Task: estimate the r2SCAN meta-GGA result for tetragonal TiAuGa<sub>2</sub> (P4/mmm, no. 123).
Answer: quadrupole coupling size (Au) 244 MHz and highest NQR line (Au) 122 MHz

Task: estimate the r2SCAN meta-GGA result for diffusion of the Bi<sub>Si</sub>-V<sub>Si</sub> complex in hexagonal SiC (P6<sub>3</sub>mc, no. 186) (4H, q = +1, unpaired electrons: 2).
Answer: migration barrier (within the (0 0 1) plane) 6.50 eV and upper bound on the migration barrier (in all three dimensions) 7.23 eV